Calculated properties

crystal; symmetry; method; tuned share of exact exchange at short range [%]; spread of the Wannier function that it's tuned on [Å²]
tetragonal CsTl₄AlS₄; No. 82; an optimally tuned hybrid (PBE-based); 25.1; 2.95
NaTlTc2O8; I-4; an optimally tuned hybrid (PBE-based); 47.5; 4.67
YAP (YAlO₃); -; an optimally tuned hybrid (PBE-based); 30.5; 1.10
SrCa(CO3)2; R-3; an optimally tuned hybrid (PBE-based); 44.0; 2.79
BiAlO3; Cm; an optimally tuned hybrid (PBE-based); 22.4; 1.76
tetragonal Li₂SrTiO₄; No. 121; an optimally tuned hybrid (PBE-based); 26.3; 1.23
tetragonal BaMgAsF; No. 129; an optimally tuned hybrid (PBE-based); 28.6; 3.70
BaAlH5; Pna21; an optimally tuned hybrid (PBE-based); 39.2; 3.42
LiSrSb; P63/mmc; an optimally tuned hybrid (PBE-based); 32.3; 4.19
triclinic Li₂SrMgF₆; No. 1; an optimally tuned hybrid (PBE-based); 46.6; 0.57
β-NaFeO2-type LiInS₂; -; an optimally tuned hybrid (PBE-based); 31.3; 1.91
Cs2P4O11; C2; an optimally tuned hybrid (PBE-based); 37.5; 1.04